Calculations on iridarsenite (IrAs2) (on the r2SCAN structure) with G0W0 from HSE06 yield a calculated Eg^dir of 1.51 eV.

With r²SCAN, we obtain for Au-197 Mossbauer data on ScRhAgAu (Pmmm) a QS(Au) of 1.87 mm/s, an electric field gradient Vzz at Au of 17.2 ×10²¹ V/m² and an asymmetry parameter of the electric field gradient at Au of 0.36.

Calculations on Bi4Te3Se3 (R3m) with r2SCAN + spin-orbit coupling (remark: The undoped crystal's own electrons and holes change the coefficient by 10 μV/K or more up to 10¹⁹ per cm³ at 300 K, up to 10²⁰ at 600 K and up to 10²⁰ at 900 K, and the second set's often at heavier doping and lower temperature too. Those values hang on the gap, and on giving electrons and holes the same relaxation time. r2SCAN usually makes a gap too narrow. HSE06 gives these bands a gap of 0.17 eV) yield a 300 K thermoelectric power (TEP) without doping of 62 μV/K, a 600 K thermoelectric power (TEP) without doping of 29 μV/K and a 900 K thermoelectric power (TEP) without doping of -2 μV/K.

Calculations on FePt9Sn2 (P4/mmm) with r2SCAN + spin-orbit coupling yield a Fe orbital moment for magnetization along the a axis of 0.048 μB and a μ_orb of Fe (spins ∥ b) of 0.052 μB.